DFT results

When interstitial O in amorphous In-Ga-O with an In/Ga atomic ratio of 1/5 (charge 0, as a peroxide ion, with O bonded to Ga at 1.86 Å, Ga at 2.35 Å, and O bonded to Ga at 2.04 Å, Ga at 2.19 Å, In at 2.32 Å) is calculated with r2SCAN meta-GGA (remark: a learned potential made the glass), the length of the O-O bond is 1.458 angstrom, the ω_max of the defect (harmonic, host fixed) is 924 cm-1 and the Bader charge averaged over those O atoms is -0.71 e.